Calculated properties

We ran r²SCAN on germanium impurity at the CSL Σ5 (210)[001] symmetric tilt boundary in fcc iridium (lowest-energy site, one solute atom per 0.83 nm²) and found that its d_min(Ge-Ir) at the Ge solute is 2.37 Å, its net atomic charge of the Ge solute (Bader) is 0.70 e and its Voronoi volume VV of solute Ge is 15.0 Å³.